PBEsol on HSE06 geometries predicts that a K-for-Zn substitution in ZnO (charge 0, spin 1/2, about Cs symmetry, nucleus: Zn with 4 O at 1.95 to 1.98 Å, 3.32 Å from the atom with the most spin) (remark: another electronic state than HSE06's; the isotropic part lacks core polarization) has an isotropic ⁶⁷Zn hyperfine coupling a of -3.52 MHz and an axial ⁶⁷Zn hyperfine coupling b (A∥ = a + 2b) of 0.45 MHz.